Calculated properties

As measured, TiO2 (rutile, P42/mnm) has an electron affinity of 4 eV (single crystal, vacuum-reduced n-type, derived using Au work function 4.9 eV, Au Schottky barrier height). Calculations on a (1 0 0) slab of rutile (titanium dioxide) (thickness t = 11.6 Å) with PBE yield an electron affinity χ of 5.58 eV.
With HSE06, we obtain for tetragonal PbSnTe2 (1 1 0) in P4/mmm (thickness t = 6.4 Å) a computed E_g of 1.24 eV.
Calculations on hexagonal C2SiZr in P63mc with PBEsol yield a conduction-band effective mass of 0.21 m₀.
Calculations on a sheet of Nb2MoWSe8 with PBEsol yield an E_form of -0.74 eV atom⁻¹.
When the (110) surface of GaAs (F-43m) is measured, the surface energy is 0.86 J/m² (zinc-blende, (110) face). With revPBE+D3, we obtain for ZB gallium arsenide (1 1 0) (thickness t = 12.2 Å) (remark: doubtful: it includes the strain energy of another functional's geometry) a γ_surf of 0.84 J m-2.
With WC, we obtain for tetragonal HfNi2Si2 (1 0 0) in I4/mmm (thickness t = 7.4 Å) (remark: doubtful: it includes the strain energy of another functional's geometry) a γ_surf of 2.48 J m-2.
Calculations on Fe2CoPd in P4/mmm with SevenNet-l3i5 (machine-learned potential) (remark: doubtful: it relaxed to a cell whose proportions differ from the given one's by over 8%) yield a K_0 of 148 GPa.
With LDA, we obtain for hexagonal MoS2Te2Ti in P-6m2 a density of states within about 0.4 eV of the Fermi energy of 0.623 states/eV per atom and a maximum local spin moment of 0.005 μ_B.
With SevenNet-0 (machine-learned potential), we obtain for Cu2Sb-type manganese aluminum germanide (1 0 0) in P4/nmm (thickness t = 3.8 Å) a γ_surf of 1.06 J m-2.
Calculations on tetragonal cesium superoxide (1 0 0) (thickness t = 8.9 Å) with optB86b-vdW yield a density of states within about 0.2 eV of the Fermi energy of 2.156 states/eV per atom.
Calculations on trigonal AsIn2N (11-20) in P3m1 (thickness t = 5.9 Å) with PET-OMAD-S (machine-learned potential) yield a γ_surf of 0.47 J m-2.
With PBEsol, we obtain for trigonal N3Sc2Y in P-3m1 a density of states within about 0.2 eV of the Fermi energy of 0.028 states/eV per atom.
Calculations on B substituting for C in Y2CH2 in P-3m1 (1 in 6) with PBEsol yield a density of states within about 0.4 eV of the Fermi energy of 0.347 states/eV per atom.
Calculations on tetragonal InSn (1 1 0) in P4/mmm (thickness t = 7.0 Å) with r²SCAN yield an electron work function of 4.10 eV.
With PBE, we obtain for the (010) surface of Al3P2As in Imm2 (11.8 Å film) a computed lowest direct bandgap of 1.656 eV.
Calculations on a 2D form of monoclinic Se4SnTa in P2/m (1 monolayer) with vdW-DF-C09 yield a computed E_g of 0.00 eV.
With PET-OMAD-S (machine-learned potential), we obtain for orthorhombic Al2As2BInSb2 in Amm2 a polycrystalline P-wave velocity of 4.515 km s⁻¹, a transverse wave speed c_T in a polycrystalline solid of 2.492 km s⁻¹ and a Debye temperature from elastic constants of 285.8 K.
When VO2 (P21/c) is measured, the work function is 4.81 eV. Calculations on rutile vanadium dioxide (1 0 0) in P42/mnm (thickness t = 4.5 Å) with PBEsol yield an electron work function of 5.39 eV.
Calculations on monoclinic ordered Hf0.5Ti0.5NbC2 (0 1 0) in C2/m (thickness t = 6.3 Å) with SevenNet-l3i5 (machine-learned potential) yield a γ_surf of 2.79 J m-2.
With PBEsol, we obtain for a (010)-oriented film of B2FeNi (around 9 Å in thickness, indices relative to the ordered structure's axes, outermost Fe exchanged for Mn) a magnetization M of 0.14 μB per atom.
With r²SCAN, we obtain for a neutral C interstitial in tetragonal C5HfSi4 in I-4 (supercell size: 40 atoms) a maximum host-atom displacement of 0.763 Å.
With PBE, we obtain for orthorhombic ordered CrMo0.5W0.5N2 in Fmm2 (remark: doubtful) a mass per unit volume of 9.870 g/cm^3, an avg. NN distance r_NN of 2.089 Å, an a of 5.494 Å, a length of lattice vector b of 5.595 Å, a cell parameter along the c axis of 9.629 Å and an average distance from W to its 6 nearest neighbors of 2.132 Å.
With r²SCAN, we obtain for substitutional Pb on the Zr site in rocksalt zirconium nitride in Fm-3m (1 of 16 replaced) (remark: doubtful: the k-mesh, or the interpolation on it, may be too coarse) a density of states within about 0.4 eV of the Fermi energy of 0.298 states/eV per atom.
With PET-MAD-S 1.6 (machine-learned potential), we obtain for orthorhombic CsHgSe3Y (1 1 0) in Cmcm (thickness t = 8.1 Å) a γ_surf of 0.33 J m-2.
Calculations on a sheet of SnPt2S2Te2Se2 with MACE-MPA-0+D3(BJ) (machine-learned potential) yield an E_form of -0.25 eV atom⁻¹.
Calculations on N substituting for O in Na2MgC2O6 in R-3 (1 in 24) with PBE yield a total magnetic moment per cell of 1 μ_B and a maximum local spin moment of 0.342 μ_B.
Calculations on Sn2SSe in Pmc21 with rev-vdW-DF2 yield an a of 4.104 Å, a length of lattice vector b of 4.427 Å, a cell parameter along the c axis of 11.50 Å, a mass per unit volume of 5.537 g/cm^3, an avg. NN distance r_NN of 2.695 Å and an average interlayer spacing of 5.752 Å.
Calculations on a neutral Sr interstitial in SrCu2Sb2 in P4/nmm (30-atom cell) with revTPSS yield a density of states within about 0.4 eV of the Fermi energy of 0.275 states/eV per atom.
Calculations on substitutional Ga on the Zn site in tetragonal O4Sn3Zn in I4mm (1 of 4 replaced) with PBE+D3(BJ) (remark: doubtful) yield a computed largest energy gap near the Fermi level of 0.436 eV.
In experiments on bulk Ga2O3 (β, C2/m), the smallest direct gap is 4.9 eV (ARPES). Calculations on the (001) surface of β-Ga2O3 in C2/m (16.9 Å film) with r²SCAN yield a computed lowest direct bandgap of 1.773 eV.
Calculations on tetragonal ordered Ga0.8Al0.2P (1 0 0) in I-4 (thickness t = 17.4 Å) with r²SCAN (remark: doubtful: it includes the strain energy of another functional's geometry) yield a γ_surf of 1.40 J m-2.
Calculations on monoclinic Ni3Sn4 (0 0 1) in C2/m (thickness t = 10.0 Å) with PBEsol yield a γ_surf of 1.08 J m-2.